Calculated properties

* an O vacancy with added F near the interface of amorphous La2O3 on amorphous SiO2, 0.3 Å into the amorphous SiO2 from interface 1: r2SCAN (remark: one site in one model; includes a wider rearrangement of the stack; its depth differs with its charge; not checked against measurements) binding energy of F relative to a free F atom (positive if bound), Fermi level at the CBM of amorphous La2O3 6.48 eV
* oxygen vacancy with incorporated fluorine near the interface between amorphous HfO2 and the amorphous Al2O3 beneath it, in the amorphous Al2O3, 5.0 Å away from interface 1: r2SCAN (remark: one site in one model; includes a wider rearrangement of the stack; a lower state of another sort isn't counted; an unsure charge correction; a lower structure may be missing; not checked against measurements) energy released on binding a free F atom, with the Fermi level at the valence-band maximum of amorphous HfO2 4.13 eV, F binding energy with EF at midgap of a-HfO2 (free-atom reference, positive = bound) 6.35 eV
* a regular Si-Si bond with added F near the interface of SiO2 on Si(001) (model 2), 1.9 Å into the Si from interface 1: HISS (remark: one site in one model; the passivant doesn't stay bonded at the defect; the defect moves or rebonds away from this site; its rebonding leaves an atom further out short of a bond; not checked against measurements) E_bind (isolated F atom reference, EF = E_CBM(Si), > 0 if bound) 3.95 eV
* N on O's site with added F near the interface of amorphous SiO2 on amorphous InGaZnO4 (model 2), 6.4 Å into the amorphous InGaZnO4 from interface 1: HISS (remark: one site in one model; includes a wider rearrangement of the stack; an unsure charge correction; a nearby site is lower; a lower state of another sort isn't counted; not checked against measurements) energy released on binding a free F atom, with the Fermi level at the valence-band maximum of amorphous InGaZnO4 0.78 eV
* an O vacancy with added F near the interface of amorphous HfO2 on amorphous SiO2, 5.5 Å into the amorphous SiO2 from interface 1: r2SCAN (remark: one site in one model; not checked against measurements) Eb(F) at constant q = +1 (vs. free F atom, Eb > 0 means bound) 6.42 eV, Eb(F) at constant q = 0 (vs. free F atom, Eb > 0 means bound) 2.85 eV, energy released on binding a free F atom, with the Fermi level at the valence-band maximum of amorphous HfO2 5.28 eV, F binding energy with EF at midgap of a-HfO2 (free-atom reference, positive = bound) 4.31 eV, binding energy of F relative to a free F atom (positive if bound), Fermi level at the CBM of amorphous HfO2 4.36 eV
* an N vacancy with added F near the interface of Al2O3 on Al0.25Ga0.75N(0001), 4.0 Å into the Al0.25Ga0.75N from interface 1, the Ga face, (0001), of Al0.25Ga0.75N against Al2O3: r2SCAN (remark: one site in one model; not checked against measurements) Eb(F) at constant q = +2 (vs. free F atom, Eb > 0 means bound) 7.12 eV, Eb(F) at constant q = +1 (vs. free F atom, Eb > 0 means bound) 5.03 eV, Eb(F) at constant q = 0 (vs. free F atom, Eb > 0 means bound) 6.03 eV, binding energy of F in the p-type limit (EF at the Al0.25Ga0.75N VBM, free-atom reference, positive if bound) 7.11 eV, binding energy relative to an isolated F atom with the Fermi level at midgap of Al0.25Ga0.75N (positive = bound) 5.74 eV, binding energy with respect to free atomic fluorine for a Fermi level at the Al0.25Ga0.75N conduction-band edge (positive means favourable) 6.03 eV
* oxygen vacancy with incorporated fluorine near the interface between amorphous Al2O3 and the amorphous SiO2 beneath it, in the amorphous Al2O3, 2.6 Å away from interface 1: r2SCAN (remark: one site in one model; includes a wider rearrangement of the stack; not checked against measurements) Eb(F) at constant q = -1 (vs. free F atom, Eb > 0 means bound) 7.42 eV, binding energy of F relative to a free F atom (positive if bound), Fermi level at the CBM of amorphous Al2O3 6.74 eV
* O vacancy with added F near the interface of SiO2 on the polar faces of 4H-SiC, 2.6 Å into the amorphous SiO2 from interface 1, the Si face (0001) of 4H-SiC against SiO2: HISS (remark: one site in one model; the passivant doesn't stay bonded at the defect; a nearby site is lower; a lower state of another sort isn't counted; not checked against measurements) Eb(F) at constant q = 0 (vs. free F atom, Eb > 0 means bound) 5.05 eV
* Si dangling bond (backed by two Si and one Ge) with added F near the interface of SiO2 on Si0.5Ge0.5(001) strained to Si, within Si0.5Ge0.5, 0.8 Å from interface no. 2: HISS (remark: one site in one model; the site was built around H, so may be tight; a lower structure may be missing; not checked against measurements) Eb(F) at constant q = 0 (vs. free F atom, Eb > 0 means bound) 5.64 eV, binding energy of F in the p-type limit (EF at the Si0.5Ge0.5 VBM, free-atom reference, positive if bound) 5.64 eV, binding energy relative to an isolated F atom with the Fermi level at midgap of Si0.5Ge0.5 (positive = bound) 5.64 eV, binding energy with respect to free atomic fluorine for a Fermi level at the Si0.5Ge0.5 conduction-band edge (positive means favourable) 5.38 eV
* an Al dangling bond (backed by three N) with added F near the interface of Si3N4 on the polar faces of Al0.25Ga0.75N, 0.7 Å into the Al0.25Ga0.75N from interface 1, the metal face, (0001), of Al0.25Ga0.75N against Si3N4: HSE06 (remark: one site in one model; the site was built around H, so may be tight; a lower structure may be missing; not checked against measurements) Eb(F) at constant q = 0 (vs. free F atom, Eb > 0 means bound) 6.73 eV, binding energy of F in the p-type limit (EF at the Al0.25Ga0.75N VBM, free-atom reference, positive if bound) 3.53 eV, binding energy relative to an isolated F atom with the Fermi level at midgap of Al0.25Ga0.75N (positive = bound) 5.39 eV, binding energy with respect to free atomic fluorine for a Fermi level at the Al0.25Ga0.75N conduction-band edge (positive means favourable) 6.73 eV
* O vacancy plus F close to the interface between orthorhombic-phase Hf0.5Zr0.5O2(100) and amorphous SiO2, at a depth of 5.9 Å in orthorhombic Hf0.5Zr0.5O2, measured from interface 1: HISS (remark: one site in one model; not checked against measurements) Eb(F) at constant q = +1 (vs. free F atom, Eb > 0 means bound) 7.16 eV, Eb(F) at constant q = 0 (vs. free F atom, Eb > 0 means bound) 5.97 eV, binding energy (positive if bound) relative to a free F atom (Fermi level at the VBM of orthorhombic Hf0.5Zr0.5O2) 2.92 eV, binding energy (positive if bound) relative to a free F atom (Fermi level at mid-gap of orthorhombic Hf0.5Zr0.5O2) 6.14 eV, binding energy (positive if bound) relative to a free F atom (Fermi level at the CBM of orthorhombic Hf0.5Zr0.5O2) 4.83 eV
* substitutional carbon (C_O) with additional fluorine near the a-Al2O3/a-InGaZnO4 heterointerface, in the amorphous InGaZnO4, 6.3 Å away from interface 2: HSE06 (remark: one site in one model; includes a wider rearrangement of the stack; a lower state of another sort isn't counted; an unsure charge correction; its depth differs with its charge; not checked against measurements) energy released on binding a free F atom, with the Fermi level at the valence-band maximum of amorphous InGaZnO4 1.13 eV, F binding energy with EF at midgap of a-InGaZnO4 (free-atom reference, positive = bound) 2.44 eV, binding energy of F relative to a free F atom (positive if bound), Fermi level at the CBM of amorphous InGaZnO4 4.52 eV